Computed values

HSE06 ΔSCF on r2SCAN+rVV10 geometries run on monoclinic HfO2(-111) hydroxylated to 2.3 bridged and 2.3 terminal OH groups/nm², surface Hf atom (bonded to 6 O, and to Cl of the adsorbate; 1.9 Å below the adsorbate-free surface's top heavy atom; one of 2 alike) beside reacted PCl3 (split into Cl2P (on Hf and O) and Cl (on Hf)), at a coverage of 0.76/nm² (remark: its lab check passed, but had no case like this; its calibration, in a metal, may not carry over; other products may be lower; less sure for a transition metal in a compound) finished: Hf 4f7/2 BE (vs. E_vac of the adsorbate-free surface, one-point calibration to experiment) = 21.33 eV